Calculated properties

Crystal	Space group	Case	Method	Result	expt.
zinc-blende ZnS	F-43m	(110) surface, 15.4 Å film	LAK	calculated band gap 3.24 eV	bulk ZnS (zincblende, F-43m): band gap 3.7 eV (300 K)
ordered Mg0.2Zn0.8S0.8Se0.2	#160	-	r²SCAN	formation energy -1.09 eV per atom	-